Computed values

Q: What does PBE give for Cd3B2Pb3C2 (space group P-6m2, hexagonal) (using the Cd3B2Sn3C2 cell parameters)?
A: The mean distance to the nearest neighbour is 2.351 Å and the mean distance from the Pb site to its first shell of neighbours is 2.414 Å.

Task: estimate the HSE06@PBE result for Mo4S3Te5 (space group Cm, monoclinic) (-0.75% uniaxial strain parallel to [100]).
Answer: calculated smallest direct gap 0.673 eV

Q: What does PBE give for CuAu-ordered GaAlN2 (space group P-4m2) (+3% uniaxial strain along [001], other dimensions held)?
A: The static dielectric constant is 10.1.

Task: estimate the PBE+D3(BJ) result for MgPbSe2 (space group P-6m2, hexagonal).
Answer: density 4.943 g/cm³, mean distance to the nearest neighbour 2.650 Å, lattice constant a 4.245 Å, lattice constant c 16.77 Å and mean distance from the Mg site to its 3 nearest neighbours 2.488 Å